{"compound": "rhombohedral indium gallium zinc oxide", "space_group": "R3m, #160", "system": "Ta_{Zn} defect, μi = μi(pure element) for every species", "method": "rev-vdW-DF2 with HSE06 band edges", "remark": "an unsure finite-size correction; not checked against measurements", "formation energy with Fermi level in mid gap [eV]": -5.50, "most stable charge with Fermi level in mid gap [e]": 3}
{"compound": "tellurobismuthite (bismuth telluride)", "system": "B_{Te} defect, Wyckoff site 6c, coordinated by 3 Bi and 2 Te at an average distance of 3.36 Å, chemical potentials set to those of the pure elements", "method": "DFT-HSE06", "remark": "not checked against measurements", "formation energy with Fermi level in mid gap [eV]": 3.75, "most stable charge with Fermi level in mid gap [e]": -1, "formation energy with Fermi level at valence band top (charge +3) [eV]": 2.74, "formation energy with Fermi level at valence band top (charge -1) [eV]": 4.17}
{"compound": "CuAu-ordered Ga0.5Al0.5As", "space_group": "P-4m2, #115", "system": "N_{i} defect, chemically ordered alloy, elemental reservoirs (Δμi = 0 for all species)", "method": "rev-vdW-DF2 with HSE06 band edges", "remark": "a lower state may be missing; not checked against measurements", "formation energy with Fermi level in mid gap [eV]": 1.66, "most stable charge with Fermi level in mid gap [e]": -1}
{"compound": "ZrO2", "space_group": "Pca21", "system": "interstitial H, with the pure elements as reservoirs", "method": "r2SCAN with HSE06 band edges", "remark": "a lower state may be missing; not checked against measurements", "formation energy with Fermi level in mid gap [eV]": 0.12, "most stable charge with Fermi level in mid gap [e]": 1}
{"compound": "B-tantalum pentoxide", "space_group": "C2/c, #15", "system": "Mo_{Ta} defect, μi = μi(pure element) for every species", "method": "rev-vdW-DF2 with HSE06 band edges", "remark": "not checked against measurements", "formation energy with Fermi level in mid gap [eV]": 2.97, "most stable charge with Fermi level in mid gap [e]": 1}
{"compound": "rutile magnesium fluoride", "space_group": "P42/mnm, #136", "system": "P_{F} defect, μi = μi(pure element) for every species", "method": "DFT-HSE06", "remark": "not checked against measurements", "formation energy with Fermi level in mid gap [eV]": 9.75, "most stable charge with Fermi level in mid gap [e]": 2, "formation energy with Fermi level at valence band top (charge +4) [eV]": -6.19, "formation energy with Fermi level at valence band top (charge +3) [eV]": -3.23, "formation energy with Fermi level at valence band top (charge +2) [eV]": 0.28, "formation energy with Fermi level at valence band top (charge +1) [eV]": 5.13}
{"compound": "trigonal lithium niobate", "system": "S_{O} defect, μi = μi(pure element) for every species", "method": "DFT-HSE06", "remark": "not checked against measurements", "formation energy with Fermi level in mid gap [eV]": 3.85, "most stable charge with Fermi level in mid gap [e]": 2, "formation energy with Fermi level at valence band top (charge +2) [eV]": -1.38, "formation energy with Fermi level at valence band top (charge 0) [eV]": 4.21}
{"compound": "triclinic ordered Hf0.5Zr0.5O2", "space_group": "P-1, #2", "system": "La_{Zr} defect, chemically ordered alloy, elemental reservoirs (Δμi = 0 for all species)", "method": "DFT-HSE06", "remark": "a hybrid suits this metal reservoir poorly; not checked against measurements", "formation energy with Fermi level in mid gap [eV]": 2.23, "most stable charge with Fermi level in mid gap [e]": -1, "formation energy with Fermi level at valence band top (charge +1) [eV]": 3.14, "formation energy with Fermi level at valence band top (charge -1) [eV]": 4.95}
{"compound": "anatase (titanium dioxide)", "system": "Hf_{Ti} defect, μi = μi(pure element) for every species", "method": "rev-vdW-DF2 with HSE06 band edges", "remark": "not checked against measurements", "formation energy with Fermi level in mid gap [eV]": -0.79, "most stable charge with Fermi level in mid gap [e]": 0.00}
{"compound": "tetragonal ordered Ge0.25Si0.75", "space_group": "P-4m2, #115", "system": "Hf_{Ge} defect, chemically ordered alloy, elemental reservoirs (Δμi = 0 for all species)", "method": "r2SCAN with HSE06 band edges", "remark": "not checked against measurements", "formation energy with Fermi level in mid gap [eV]": 2.37, "most stable charge with Fermi level in mid gap [e]": 0.00}
{"compound": "α-silicon nitride", "system": "Pt_{i} defect, μi = μi(pure element) for every species", "method": "rev-vdW-DF2 with HSE06 band edges", "remark": "a lower state may be missing; not checked against measurements", "formation energy with Fermi level in mid gap [eV]": 4.02, "most stable charge with Fermi level in mid gap [e]": 0.00}
{"compound": "wurtzite aluminum nitride", "space_group": "P63mc, #186", "system": "Co_{Al} defect, μi = μi(pure element) for every species", "method": "r2SCAN with HSE06 band edges", "remark": "not checked against measurements", "formation energy with Fermi level in mid gap [eV]": 4.39, "most stable charge with Fermi level in mid gap [e]": -1}
{"compound": "wurtzite GaN", "space_group": "P63mc", "system": "Zn on Ga's site, with the pure elements as reservoirs", "method": "DFT-HSE06", "remark": "not checked against measurements", "formation energy with Fermi level in mid gap [eV]": 1.84, "most stable charge with Fermi level in mid gap [e]": -1, "formation energy with Fermi level at valence band top (charge 0) [eV]": 3.15, "formation energy with Fermi level at valence band top (charge -1) [eV]": 3.45}
{"compound": "B4C", "space_group": "Cm", "system": "O on C's site, on the 2a site with 4 B neighbours at a mean 1.56 Å, with the pure elements as reservoirs", "method": "r2SCAN with HSE06 band edges", "remark": "not checked against measurements", "formation energy with Fermi level in mid gap [eV]": -1.56, "most stable charge with Fermi level in mid gap [e]": 0.00}
{"compound": "As2Se3", "space_group": "C2/m", "system": "Mo on As's site, on the 4i site with 6 Se neighbours at a mean 2.68 Å, with the pure elements as reservoirs", "method": "r2SCAN+rVV10 with HSE06 band edges", "remark": "not checked against measurements", "formation energy with Fermi level in mid gap [eV]": -0.80, "most stable charge with Fermi level in mid gap [e]": 0.00}
{"compound": "YAl3N4", "space_group": "Cm", "system": "Fe on Al's site, an ordered alloy, on the 2a site with 4 N neighbours at a mean 1.96 Å, with the pure elements as reservoirs", "method": "DFT-HSE06", "remark": "a hybrid suits this metal reservoir poorly; not checked against measurements", "formation energy with Fermi level in mid gap [eV]": 2.43, "most stable charge with Fermi level in mid gap [e]": 0.00, "formation energy with Fermi level at valence band top (charge +2) [eV]": 1.99, "formation energy with Fermi level at valence band top (charge +1) [eV]": 2.15, "formation energy with Fermi level at valence band top (charge 0) [eV]": 2.43, "formation energy with Fermi level at valence band top (charge -1) [eV]": 4.74}